Calculations on free-standing GeO₂(110) (α-PbO₂-type parent phase, Pbcn, No. 60, thickness of 4 cation layers) (indexed on a 4.3 × 5.3 × 4.8 Å cell, with 2 H2O taken up on each face per 33 Å² cell) with r²SCAN+rVV10 (remark: not checked against measurements) yield an effective coordination number (ECN) in cation layer 1 from the surface, top and bottom averaged of 5.9 and an effective coordination number (ECN) in cation layer 2 from the surface, top and bottom averaged of 6.0.